Computed values

crystal	symmetry	system	functional	calculated E_gap [eV]	experiment
BiAsTa2O8	P-1	-	DD-r²SCANH	4.65	-
NiSc	Pm-3m	-	LDA	0.00	-
CuAgHgSiSeTe3	P1	-	HSE06	0.81	-
Ga2Al2N3As	Pmm2, #25	-	HSE06	0.00	-
ZrTa2TiB4	Pmm2	-	HISS+SOC	0.00	-
ordered BeTe0.75Se0.25	Amm2, #38	-	r2SCAN	2.21	-
SrCa5Te6	C2/m, #12	-	HSE06	2.36	-
BSiSbN4	R3, #146	-	HSE06	4.03	-
ZnS	P63mc	-	PBEsol+D3(BJ)	2.01	ZnS (zincblende, F-43m): band gap 3.7 eV (300 K)
NbVN2	Pmc2_1, #26	-	r²SCAN+D3(BJ)+SOC	0.00	-
elpasolite Cs2LiLaCl6	-	-	DD-RSH-CAM	8.23	-
Li2TlI3	P-4m2	at 4 GPa	PBEsol	2.18	-
Ca2NI	P63/mmc	at 1.5 GPa	HISS	3.89	-
NbV2	Fd-3m	-	HISS	0.00	-
Mg4ZnO5	Immm	-2% biaxial strain in the (010) plane	DD-PBE0	6.58	-
Rb2NaTa3O9	P-3m1	-	r²SCAN-L	2.30	-
FrBaF3	R3c, #161	-	B3LYP+SOC	7.30	-
CaZn3O4	R-3m, #166	-	HSE06	3.30	-
ordered In0.5Ga0.5As0.75Sb0.25	P3m1, #156	-	rev-vdW-DF2	0.00	-
TiO3	R-3c	on the lattice of IrO3	MS-PBEl	0.00	-
AgGaSe2	P-4m2, #115	uniaxial strain ∥ [110]: +1.6%	GW (G0W0@r²SCAN)	0.80	unstrained AgGaSe2 (chalcopyrite, I-42d): band gap 1.74 eV (direct)
ordered LuSBr0.5I0.5	Pmm2, #25	-	DSH+SOC	4.35	-
MoNbV4	F-43m	-	HSE06	0.00	-
Ni3AuSn2	P6/mmm, #191	same cell size and shape as Ni3InSn2	HSE06	0.00	-